Computed values

Q: What does DFT-r2SCAN give for monoclinic PtSi2U2 (space group C2/m)?
A: The number of electrons in occupied 6d states per U atom is 2.8, the occupied U 6d band center relative to the Fermi level is -3.02 eV, the number of electrons in occupied 5f states per U atom is 3.0, the occupied U 5f band center relative to the Fermi level is -0.79 eV, the number of electrons in occupied 5d states per Pt atom is 8.8 and the occupied Pt 5d band center relative to the Fermi level is -4.53 eV.

Task: estimate the DFT-r2SCAN result for ScTiAl4 (space group F-43m).
Answer: number of electrons in occupied 3d states per Sc atom 1.9, occupied Sc 3d band center relative to the Fermi level -1.58 eV, number of electrons in occupied 3d states per Ti atom 2.9, occupied Ti 3d band center relative to the Fermi level -1.12 eV, number of electrons in occupied 3p states per Al atom 2.4 and occupied Al 3p band center relative to the Fermi level -3.66 eV

Task: estimate the DFT-r2SCAN result for monoclinic CuPt3Sc4 (space group Pm).
Answer: number of electrons in occupied 3d states per Sc atom 1.8, occupied Sc 3d band center relative to the Fermi level -2.42 eV, number of electrons in occupied 5d states per Pt atom 9.0, occupied Pt 5d band center relative to the Fermi level -3.76 eV, number of electrons in occupied 3d states per Cu atom 9.7 and occupied Cu 3d band center relative to the Fermi level -3.26 eV

Q: What does DFT-r2SCAN give for orthorhombic AuCa2Ga (space group Amm2)?
A: The number of electrons in occupied 5d states per Au atom is 9.8, the occupied Au 5d band center relative to the Fermi level is -4.90 eV, the number of electrons in occupied 4s states per Ga atom is 1.6, the occupied Ga 4s band center relative to the Fermi level is -6.10 eV, the number of electrons in occupied 4p states per Ga atom is 3.1 and the occupied Ga 4p band center relative to the Fermi level is -1.80 eV.

Task: estimate the DFT-r2SCAN result for monoclinic C3V4Zn3Zr2 (space group C2/c).
Answer: number of electrons in occupied 4d states per Zr atom 3.1, occupied Zr 4d band center relative to the Fermi level -2.55 eV, number of electrons in occupied 3d states per V atom 3.9, occupied V 3d band center relative to the Fermi level -2.34 eV, number of electrons in occupied 3d states per Zn atom 9.9 and occupied Zn 3d band center relative to the Fermi level -7.13 eV

Q: What does r²SCAN+rVV10 give for monoclinic C10H10Cl2 (space group P21)?
A: The number of electrons in occupied 2p states per C atom is 3.1, the number of electrons in occupied 1s states per H atom is 0.7, the mean energy of the filled hydrogen 1s states measured from the valence band edge is -5.06 eV, the number of electrons in occupied 3p states per Cl atom is 5.2 and the mean energy of the filled chlorine 3p states measured from the valence band edge is -2.44 eV.

Q: What does DFT-r2SCAN give for tetragonal In4Pd3RhSr2 (space group P-4m2)?
A: The number of electrons in occupied 5p states per In atom is 2.2 and the occupied In 5p band center relative to the Fermi level is -2.55 eV.

Task: estimate the r²SCAN+rVV10 result for monoclinic F2HPS (space group P21/c).
Answer: number of electrons in occupied 2p states per F atom 5.4 and mean energy of the filled fluorine 2p states measured from the valence band edge -6.08 eV

Task: estimate the r²SCAN+rVV10 result for monoclinic GeHg4S6 (space group Cc).
Answer: number of electrons in occupied 5d states per Hg atom 9.9, mean energy of the filled mercury 5d states measured from the valence band edge -6.19 eV, number of electrons in occupied 4s states per Ge atom 1.2, mean energy of the filled germanium 4s states measured from the valence band edge -10.32 eV, number of electrons in occupied 4p states per Ge atom 2.3 and number of electrons in occupied 3p states per S atom 4.8

Q: What does DFT-r2SCAN give for TiNiB3 (space group Cmcm)?
A: The number of electrons in occupied 3d states per Ti atom is 2.9, the occupied Ti 3d band center relative to the Fermi level is -3.33 eV, the number of electrons in occupied 3d states per Ni atom is 8.7, the occupied Ni 3d band center relative to the Fermi level is -2.93 eV, the number of electrons in occupied 2p states per B atom is 2.6 and the occupied B 2p band center relative to the Fermi level is -5.35 eV.

Task: estimate the r²SCAN+rVV10 result for cubic S4SnY2 (space group Fd-3m).
Answer: number of electrons in occupied 4d states per Y atom 1.7, number of electrons in occupied 5s states per Sn atom 1.9, mean energy of the filled tin 5s states measured from the valence band edge -5.48 eV, number of electrons in occupied 5p states per Sn atom 1.5, number of electrons in occupied 3p states per S atom 4.8 and mean energy of the filled sulfur 3p states measured from the valence band edge -2.96 eV

Q: What does DFT-r2SCAN give for monoclinic Co3Fe4 (space group C2/m)?
A: The number of electrons in occupied 3d states per Fe atom is 6.7, the occupied Fe 3d band center relative to the Fermi level is -3.08 eV, the number of electrons in occupied 3d states per Co atom is 7.8 and the occupied Co 3d band center relative to the Fermi level is -2.96 eV.

Task: estimate the r²SCAN+rVV10 result for rhombohedral CeCs4Se8Y3 (space group R-3m).
Answer: number of electrons in occupied 4p states per Se atom 4.9 and mean energy of the filled selenium 4p states measured from the valence band edge -2.84 eV

Task: estimate the DFT-r2SCAN result for tetragonal Ru5Si2SnZr2 (space group P4/mbm).
Answer: number of electrons in occupied 5p states per Sn atom 2.6, occupied Sn 5p band center relative to the Fermi level -3.90 eV, number of electrons in occupied 3p states per Si atom 2.6 and occupied Si 3p band center relative to the Fermi level -4.64 eV

Q: What does r²SCAN+rVV10 give for monoclinic Br8Pb2SnSr (space group P2/m)?
A: The number of electrons in occupied 6s states per Pb atom is 2.0, the mean energy of the filled lead 6s states measured from the valence band edge is -7.09 eV, the number of electrons in occupied 6p states per Pb atom is 1.3, the number of electrons in occupied 5s states per Sn atom is 1.9, the mean energy of the filled tin 5s states measured from the valence band edge is -5.04 eV and the number of electrons in occupied 5p states per Sn atom is 1.4.

Task: estimate the DFT-r2SCAN result for hexagonal Nb6Sn6Y (space group P6/mmm).
Answer: number of electrons in occupied 5p states per Sn atom 2.7 and occupied Sn 5p band center relative to the Fermi level -2.72 eV